First-principles data

compound	symmetry	system	method	bandgap of the input band structure (HSE06 with SOC) [eV]
potassium thallium copper oxide (KTl3Cu4O4)	#5	temperature: 300, bands: hse06, carriers: holes, doping: 19	r2SCAN's bands fitted to HSE06's (with spin-orbit coupling)	1.48